Computed values

formula, symmetry, theory, conduction-band effective mass [mₑ]
MgCdSn2As4, "I-4, #82", r2SCAN+rVV10, 0.06